DFT results

Calculations on interstitially incorporated O close to where the Al$_{2}$O$_{3}$ film meets the 4H-SiC(0001) substrate (Al$_{2}$O$_{3}$/4H-SiC(000$\bar{1}$) C-face interface 2, 5.2 Å into the amorphous Al$_{2}$O$_{3}$, neighbours 2 Al at q = 0 and 3 Al at q = -2) with HISS (remark: one site in one model; shallow levels aren't counted; the defect moves or rebonds away from this site; its depth differs with its charge) yield a favored charge state with the Fermi energy at the 4H-SiC VBM of 0.00 e and a stable charge q for a Fermi energy at the 4H-SiC conduction-band edge of -2 e.
Calculations on a Si vacancy with added 3 H near the interface of SiO2 on the polar faces of 4H-SiC (0.7 Å into the 4H-SiC from interface 1, the Si face, (0001), of 4H-SiC against SiO2) with HSE06 (remark: one site in one model; shallow levels aren't counted) yield a favored charge state with the Fermi energy at the 4H-SiC VBM of 0.00 e and a stable charge q for a Fermi energy at the 4H-SiC conduction-band edge of -1 e.